Simulation summary

crystal & space group & system & method & remark & change in rigid work of separation per Ta atom relative to the pure crystal [eV] & ideal cleavage strength (rigid separation) [GPa] & relative change in peak traction with respect to the pure crystal [%] \\
\hline
elemental ruthenium (Ru) & #194 & cleavage fracture on a (0001) plane decorated with Ta_Ru substitutional defects, 7.9 Ta atoms/nm² (1 per 2 primitive surface cells), charge-neutral supercell, cleaved between atomic layers 2.13 Å apart & DFT (r2SCAN) & not checked against measurements & -0.09 & 38.1 & -3.8 \\